| Crystal | System | Theory | Remark | Energy relative to bulk rutile (P42/mnm) and isolated H2O at 0 K [meV per cation] | Energy of the parent bulk crystal relative to bulk rutile (P42/mnm) [meV per cation] |
|---|---|---|---|---|---|
| a free-standing (112) film of 6 cation layers cut from anatase (I41/amd) TiO2 | with 2 H2O taken up on each face per 29 Å² cell | PBEsol on r2SCAN+rVV10 geometries | not checked against measurements; these methods wrongly put other TiO2 phases below rutile | -178.3 | -63.4 |